First-principles data

formula, functional, remark, "log10(k1/s⁻¹), forward step, T = 200 °C", "log10(k1/s⁻¹), forward step, T = 300 °C", "log10(k1/s⁻¹), forward step, T = 400 °C", "log₁₀(k_−1/s⁻¹), reverse step, per site with θ = 1 for each reacting adsorbate, T = 300 °C"
dissociation CoCl* → Co* + Cl* on Co/Si-terminated CoSi(100), harmonic transition-state theory on optB88-vdW//rev-vdW-DF2, the same calculation in rev-vdW-DF2 missed its lab check on barriers, 4.4, 5.8, 6.9, 12.5